DFT results

- amorphous InGaO_x (In/Ga = 1/1), O atom (bonded to 3 In and 1 Ga; 3.19 Å from the defect) at an O vacancy (charge 0; the missing O was bonded to 1 In and 3 Ga; nearest metals In at 1.5 Å, Ga at 1.6 Å, Ga at 2.7 Å, Ga at 2.7 Å and Ga at 3.1 Å): r²SCAN (remark: such values missed their lab check; a learned potential made the glass; includes a lasting rearrangement of the glass) ¹⁷O QCC (C_Q) 3.55 MHz, quadrupole asymmetry parameter η 0.54